{"compound": "trigonal Cu3O (copper oxide)", "space_group": "P-31m, trigonal", "system": "under 12 GPa", "method": "r2SCAN", "lowest zone-center optical phonon frequency (negative if imaginary) [1/cm]": 113.7}
{"compound": "Rb2Li2ZnCdSe4", "space_group": "C222", "method": "MACE-MPA-0+D3(BJ) (machine-learned potential)", "lowest zone-center optical phonon frequency (negative if imaginary) [1/cm]": 47.38}
{"compound": "tetragonal LiZn2ScSe4 (lithium zinc scandium selenide)", "space_group": "I-42m, tetragonal", "system": "under 1 GPa", "method": "PBEsol", "lowest zone-center optical phonon frequency (negative if imaginary) [1/cm]": 59.62, "relative permittivity ε_r (electronic contribution, averaged over directions)": 6.470, "orientationally averaged refractive index in the long-wavelength limit": 2.544, "birefringence n_∥ − n_⊥ relative to the optic axis": 0.074}
{"compound": "gray As", "space_group": "R-3m", "system": "-3% uniaxial strain along [11-20], other dimensions held", "method": "rVV10", "lowest zone-center optical phonon frequency (negative if imaginary) [1/cm]": 181.8}
{"compound": "monoclinic TlAu2Sb (thallium gold antimonide)", "space_group": "Pm, monoclinic", "method": "PBEsol", "lowest zone-center optical phonon frequency (negative if imaginary) [1/cm]": 35.82}
{"compound": "tetragonal Cs2PbClBr5", "space_group": "I4mm, tetragonal", "method": "AM05", "lowest zone-center optical phonon frequency (negative if imaginary) [1/cm]": 19.81}
{"compound": "tetragonal Ta-Nb-Ru-Pt compound TaNbRu4Pt2", "space_group": "I4/mmm, tetragonal", "method": "HSE06", "lowest zone-center optical phonon frequency (negative if imaginary) [1/cm]": 78.83}
{"compound": "alpha-silicon nitride", "system": "+4.5% isotropic strain within the (11-20) plane", "method": "PBEsol", "lowest zone-center optical phonon frequency (negative if imaginary) [1/cm]": 199.7, "relative permittivity ε_r (electronic contribution, averaged over directions)": 4.480, "orientationally averaged refractive index in the long-wavelength limit": 2.117, "measured": "unstrained Si3N4 (phase not stated): electronic permittivity = 4; unstrained Si3N4 (α, P31c): refractive index = 2.1 (single crystal)"}
{"compound": "rhombohedral GeBi2Te4", "space_group": "R-3m, rhombohedral", "system": "-0.5% uniaxial deformation along [0001]", "method": "GFN1-xTB (tight binding)", "lowest zone-center optical phonon frequency (negative if imaginary) [1/cm]": -150.3}
{"compound": "Hg3ZnS2Te2", "space_group": "Pmm2", "method": "Stillinger-Weber (force field)", "lowest zone-center optical phonon frequency (negative if imaginary) [1/cm]": 40.58}
{"compound": "monoclinic Pb6S3SeTe2", "space_group": "C2/m, monoclinic", "system": "+5.4% shear deformation between [010] and [100]", "method": "HSE06", "lowest zone-center optical phonon frequency (negative if imaginary) [1/cm]": -50.85}
{"compound": "MgZnSi2Sb3P", "space_group": "P1", "system": "+1.6% uniaxial strain along [001], other dimensions held", "method": "HSE06", "lowest zone-center optical phonon frequency (negative if imaginary) [1/cm]": 63.89}